First-principles data

At the HSE06 level, AlHfTaO$_{6}$ (space group P4$_{2}$nm) (on the lattice of AlGeTaO6) shows a calculated minimum direct band gap of 4.488 eV.
At the vdW-DF-cx level, PbAg$_{2}$GeO$_{4}$ (space group I222) shows a calculated minimum direct band gap of 1.199 eV.